Within PET-OMAD-S (machine-learned potential), BaSrAl8 (space group C2/m) is found to have a ΔH$_{f}$ of -0.21 eV atom⁻¹.